[DFT-r2SCAN] amorphous In-Zn mixed oxide with a molar In-to-Zn ratio of 1:1, O atom (bonded to 3 In and 1 Zn at 2.00 to 2.26 Å), non-defective cell, melt-quench realization 4 (remark: such values missed their lab check; a learned potential made the glass): ¹⁷O quadrupolar coupling constant C_Q = -1.23 MHz, EFG tensor asymmetry = 0.56
[DFT-r2SCAN] amorphous InGaZnO4 with a low mass density of 5.24 g cm⁻³, O atom (bonded to 1 In, 1 Ga and 1 Zn; to 2 In, 1 Ga and 1 Zn without the defect; 3.01 Å from the defect) at interstitial H (charge +1; as a hydroxyl; nearest metals Ga at 2.4 Å, Zn at 2.5 Å, In at 2.9 Å, Zn at 2.9 Å and Zn at 3.0 Å) (remark: such values missed their lab check; a learned potential made the glass; includes a lasting rearrangement of the glass): ¹⁷O quadrupolar coupling constant C_Q = 2.97 MHz, EFG tensor asymmetry = 0.81